TiB₂ (titanium boride) [#191], Cd impurity, chemical-potential range limited by precipitation of the pure elements or by vacancies forming spontaneously, without other compounds as competing phases by RPBE on r²SCAN geometries (remark: the same calculation in r2SCAN missed its lab check; may not be converged with the cell's size; this route is in doubt) -> activation energy for Ti-vacancy-mediated diffusion at equilibrium under Ti-rich conditions, referenced to the most stable site 10.03 eV, B-rich equilibrium activation enthalpy of diffusion via V_Ti, with its most stable site as the zero of energy 6.92 eV